Computed values

| Compound | System | Theory | Remark | Electronic energy of the exit-channel complex relative to the separated-reactant asymptote [kJ mol⁻¹] |
|---|---|---|---|---|
| splitting of the SiH(OH)-Si bond by NH2O⁻ at a (100)-type edge atom of a water-solvated ten-atom silicon cage with dangling bonds saturated by hydrogen | 3 additional explicit water molecules, 1 M etchant, associative mechanism | ωB97M-V/SMD//B3LYP-D4 | this method missed its lab check | -146.9 |
| Ge–Si bond oxidation by aqueous H2O2/HF in the Ge(SiH3)2(OH)-SiH3 cluster model of SiGe | +3 explicit H2O, [preassociated etchant] = 1 M, stepwise oxidation | ωB97M-V/SMD//B3LYP-D4 | this method missed its lab check | -491.8 |
| aqueous cleavage of the Si-N bond of SiCl(OH)2-NHSiH3 (a cluster model of nitride with leftover Cl) by H2F3⁻ | 3 additional explicit water molecules, 1 M etchant, associative mechanism | ωB97M-V/SMD//B3LYP-D4 | this method missed its lab check | -111.5 |
| splitting of the Si–Si bond of the Si model cluster Si(OH)3-Si(OH)3 on reaction with the HF2⁻ anion under aqueous conditions | 3 additional explicit water molecules, 1 M etchant, associative mechanism | ωB97M-V/SMD//B3LYP-D4 | this method missed its lab check | -228.2 |
| the aqueous cleavage of the Sn-O bond of Sn(OH)3-OSn(OH)2CH3 (a cluster model of a tin-oxo resist) by water | 3 further explicit waters, in pure water, hydrolysis | ωB97M-V/SMD//B3LYP-D4 | this method missed its lab check; includes the metal's uptake of water; the metal may hold too few waters; forms with a further bridge, which can be much lower, were left out | -101.0 |
| attack of HF on Si(OH)3-OGa(OH)2(H2O) (a cluster representing gallium silicate) that breaks the Si–O bond in water | 3 additional explicit water molecules, 1 M etchant, associative mechanism | ωB97M-V/SMD//B3LYP-D4 | this method missed its lab check; includes the metal's uptake of water; the metal may hold too few waters; forms with a further bridge, which can be much lower, were left out | -81.7 |
| H2SO4 attack on a WO2(OH)-OWO2OH cluster representing WO3 with W–O bond rupture in aqueous medium | pathway with the new ligand coordinating to the metal first, 3 additional explicit waters, preformed etchant complex at 1 mol/L | ωB97M-V/SMD//B3LYP-D4 | this method missed its lab check; includes the metal's uptake of water; the metal may hold too few waters; forms with a further bridge, which can be much lower, were left out | -97.0 |
| NH3-facilitated splitting of the Si–N linkage of Si(NH2)F2-NHSiH3 (a molecular model of silicon nitride) by water in aqueous media | 3 additional explicit water molecules, 1 M etchant, associative mechanism | ωB97M-V/SMD//B3LYP-D4 | this method missed its lab check | -119.0 |
| peracetic acid (PAA) oxidation of the Si–Si bond of the Si model cluster Si(OH)3–SiH(SiH3)2 in aqueous solution | multistep oxidation in 1 M etchant with 3 extra explicit solvent waters | ωB97M-V/SMD//B3LYP-D4 | this method missed its lab check | -583.8 |
| the aqueous cleavage of the Sn-O bond of Sn(OH)3-OSi(OH)3 (a cluster model of a silicate of Sn) by water | 3 further explicit waters, in pure water, hydrolysis | ωB97M-V/SMD//B3LYP-D4 | this method missed its lab check; includes the metal's uptake of water; the metal may hold too few waters; forms with a further bridge, which can be much lower, were left out | -91.8 |
| H3PO4-mediated hydrolytic Si-O cleavage of Si(OH)3-OB(OH)2 (a cluster representing borosilicate glass) in water | 3 additional explicit water molecules, 1 M etchant, associative mechanism | ωB97M-V/SMD//B3LYP-D4 | this method missed its lab check | -46.6 |
| aqueous cleavage of the B-O bond of B(OH)2-OPO(OH)2 (a cluster model of borophosphosilicate glass) by H3PO4 | 3 additional explicit water molecules, 1 M etchant, associative mechanism | ωB97M-V/SMD//B3LYP-D4 | this method missed its lab check | -69.2 |